With r2SCAN+rVV10, we obtain for C8H7Cl2N3S (P-1) a C 2p orbital occupancy per atom of 2.6, an occupied C 2p band centre relative to the VBM of -5.58 eV, a H 1s orbital occupancy per atom of 0.6, an occupied H 1s band centre relative to the VBM of -7.18 eV, a N 2p orbital occupancy per atom of 3.6 and an occupied N 2p band centre relative to the VBM of -5.89 eV. Calculations on tetragonal Bi2ZnTi5 (I4/mcm, No. 140) with DFT-r2SCAN yield a Ti 3d orbital occupancy per atom of 3.1, a Ti 3d-band center vs. EF (occupied states) of -1.26 eV, a Zn 3d orbital occupancy per atom of 9.9, a Zn 3d-band center vs. EF (occupied states) of -7.06 eV, a Bi 6s orbital occupancy per atom of 1.6 and a Bi 6s-band center vs. EF (occupied states) of -11.96 eV. Calculations on monoclinic WCa2O5 (C2, No. 5) with DFT-r2SCAN yield a W 5d orbital occupancy per atom of 3.1, an occupied W 5d band centre relative to the VBM of -4.01 eV, an O 2p orbital occupancy per atom of 5.0 and an occupied O 2p band centre relative to the VBM of -2.03 eV. With DFT-r2SCAN, we obtain for orthorhombic GaCr5 (Cmmm, No. 65) a Cr 3d orbital occupancy per atom of 5.0, a Cr 3d-band center vs. EF (occupied states) of -2.54 eV, a Ga 4s orbital occupancy per atom of 1.1, a Ga 4s-band center vs. EF (occupied states) of -7.58 eV, a Ga 4p orbital occupancy per atom of 2.6 and a Ga 4p-band center vs. EF (occupied states) of -3.63 eV. Calculations on triclinic C3H12NNaO8P2 (P-1, No. 2) with r2SCAN+rVV10 yield a C 2p orbital occupancy per atom of 2.9, an occupied C 2p band centre relative to the VBM of -5.10 eV, a P 3p orbital occupancy per atom of 1.3, an occupied P 3p band centre relative to the VBM of -5.35 eV, an O 2p orbital occupancy per atom of 5.0 and an occupied O 2p band centre relative to the VBM of -3.33 eV. With DFT-r2SCAN, we obtain for monoclinic zirconium pyroarsenate (ZrAs2O7) (C2/c, No. 15) a Zr 4d orbital occupancy per atom of 1.7, an occupied Zr 4d band centre relative to the VBM of -3.16 eV, an As 4s orbital occupancy per atom of 0.5, an occupied As 4s band centre relative to the VBM of -8.45 eV, an As 4p orbital occupancy per atom of 1.1 and an occupied As 4p band centre relative to the VBM of -4.57 eV. With DFT-r2SCAN, we obtain for hexagonal GaAuPd (P-62m, No. 189) a Pd 4d orbital occupancy per atom of 9.3, a Pd 4d-band center vs. EF (occupied states) of -3.22 eV, an Au 5d orbital occupancy per atom of 9.6, an Au 5d-band center vs. EF (occupied states) of -4.87 eV, a Ga 4s orbital occupancy per atom of 1.3 and a Ga 4s-band center vs. EF (occupied states) of -7.02 eV. Calculations on monoclinic YHF10B2 (P21/m, No. 11) with DFT-r2SCAN yield an Y 4d orbital occupancy per atom of 0.9, an occupied Y 4d band centre relative to the VBM of -2.93 eV, a B 2p orbital occupancy per atom of 0.8, an occupied B 2p band centre relative to the VBM of -4.65 eV, a H 1s orbital occupancy per atom of 0.3 and an occupied H 1s band centre relative to the VBM of -5.79 eV. Calculations on Ba3Sr7Ga4 (C2/m) with DFT-r2SCAN yield a Ba 5p orbital occupancy per atom of 6.0, a Ba 5p-band center vs. EF (occupied states) of -14.39 eV, a Ga 4s orbital occupancy per atom of 1.7, a Ga 4s-band center vs. EF (occupied states) of -5.40 eV, a Ga 4p orbital occupancy per atom of 3.5 and a Ga 4p-band center vs. EF (occupied states) of -0.71 eV. With r2SCAN+U, we obtain for monoclinic NpCs2Br4Cl2 (C2/m, No. 12) a Cs 5p orbital occupancy per atom of 6.0, an occupied Cs 5p band centre relative to the VBM of -6.56 eV, a Np 6d orbital occupancy per atom of 2.2, a Np 5f orbital occupancy per atom of 3.8, an occupied Np 5f band centre relative to the VBM of -0.84 eV and a Br 4p orbital occupancy per atom of 5.4. With r2SCAN+rVV10, we obtain for rhombohedral YSrSe2 (R-3m, No. 166) an Y 4d orbital occupancy per atom of 2.1, a Se 4p orbital occupancy per atom of 5.0 and a Se 4p-band center vs. EF (occupied states) of -4.74 eV. With DFT-r2SCAN, we obtain for trigonal KCaBe2B2O6F (P-31c, No. 163) a K 3p orbital occupancy per atom of 5.9, an occupied K 3p band centre relative to the VBM of -10.96 eV, a B 2p orbital occupancy per atom of 1.1, an occupied B 2p band centre relative to the VBM of -3.95 eV, an O 2p orbital occupancy per atom of 5.0 and an occupied O 2p band centre relative to the VBM of -2.28 eV. Calculations on orthorhombic Ni3Si2 (Pnma, No. 62) with DFT-r2SCAN yield a Ni 3d orbital occupancy per atom of 8.9, a Ni 3d-band center vs. EF (occupied states) of -2.61 eV, a Si 3p orbital occupancy per atom of 3.0 and a Si 3p-band center vs. EF (occupied states) of -4.59 eV. With DFT-r2SCAN, we obtain for Sr12Zn6Al (Im-3) a Zn 3d orbital occupancy per atom of 10, a Zn 3d-band center vs. EF (occupied states) of -7.33 eV, an Al 3p orbital occupancy per atom of 3.7 and an Al 3p-band center vs. EF (occupied states) of -0.59 eV. With DFT-r2SCAN, we obtain for BaGa3Al4 (P4/mmm) a Ba 5p orbital occupancy per atom of 5.9, a Ba 5p-band center vs. EF (occupied states) of -13.87 eV, a Ga 4s orbital occupancy per atom of 1.1, a Ga 4s-band center vs. EF (occupied states) of -7.10 eV, a Ga 4p orbital occupancy per atom of 2.6 and a Ga 4p-band center vs. EF (occupied states) of -3.38 eV. With DFT-r2SCAN, we obtain for orthorhombic thallic arsenate (TlAsO4) (Cmcm, No. 63) a Tl 6s orbital occupancy per atom of 0.7, an occupied Tl 6s band centre relative to the VBM of -5.61 eV, a Tl 6p orbital occupancy per atom of 0.7, an occupied Tl 6p band centre relative to the VBM of -3.56 eV, an As 4s orbital occupancy per atom of 0.6 and an occupied As 4s band centre relative to the VBM of -8.40 eV.